Simulation summary

crystal & symmetry & system & theory & remark & result & measured \\
\hline
rutile-type iridium dioxide & - & - & r2SCAN & - & electronic density of states near the Fermi level (within about 0.4 eV) 0.465 states/eV per atom & - \\
orthorhombic In$_{4}$GaTe$_{4}$Se & Imm2 & (100) face, film thickness 8.5 Å & PBEsol & - & workfunction 4.51 eV & - \\
Th2Zn17-type Y$_{2}$Fe$_{17}$N$_{3}$ & - & - & r2SCAN & - & electronic density of states near the Fermi level (within about 0.4 eV) 0.467 states/eV per atom; spin polarisation in the vicinity of the Fermi level -18.49 %; largest atomic spin magnetic moment 3.022 Bohr magnetons & - \\
rhombohedral zinc(II) selenide & R3m & (11-20) face, film thickness 6.0 Å & LDA & doubtful: it includes the strain energy of another functional's geometry & surface energy 0.57 J/m2 & ZnSe (F-43m): surface energy = 0.6 J/m² ((110) face, fracture energy, fracture experiments) \\
monoclinic scandium sesquisulfide & C2/c & v$_{Sc}^{0}$ (site 1 of 2), cell size N$_{atoms}$ = 30 & r2SCAN & doubtful: the moment doesn't fit the electron count, so bands are partly filled on this k-mesh & total magnetization of the cell 2.738 Bohr magnetons; largest atomic spin magnetic moment 0.395 Bohr magnetons & - \\
orthorhombic PbTi$_{2}$SnO$_{6}$ & Amm2 & - & r2SCAN & - & G$_{Hill}$ 44.00 GPa; VRH-averaged elastic modulus E 110.4 GPa; isotropic Poisson ratio (VRH) 0.255; polycrystalline longitudinal sound velocity 4.563 km/s; polycrystalline shear wave velocity 2.617 km/s; Debye characteristic temperature from elastic data 364.6 K & - \\
trigonal Y$_{9}$In$_{3}$N$_{2}$ & P-3m1 & Fe$_{In}$ (site 2 of 2), 1 in every 6 substituted & SCAN+rVV10 & doubtful: the run may have ended in a false, metastable or unconverged electronic or spin state & electronic density of states near the Fermi level (within about 0.4 eV) 0.656 states/eV per atom; spin polarisation in the vicinity of the Fermi level -5.47 %; total magnetization of the cell 2.275 Bohr magnetons & - \\
rhombohedral BeZn$_{3}$TeS$_{3}$ & R3m & - & PBEsol & - & total (electronic + ionic) dielectric constant 9.7 & - \\
orthorhombic MgRuO$_{4}$ & Pnc2 & - & TM & - & electronic density of states near the Fermi level (within about 0.4 eV) 0.639 states/eV per atom & - \\
Ti4IrCo & P4/mmm & (101) surface, 11.5 Å film & GAM & - & net spin moment 0.02 μB per atom & - \\
Sr2CuOsO6 & I4/m & (100) surface, 8.0 Å film & HSE06 & - & IP 4.51 eV & - \\
Ta10Ga6C & P-31m & - & MGGAC & - & electronic density of states near the Fermi level (within about 0.4 eV) 0.422 states/eV per atom & - \\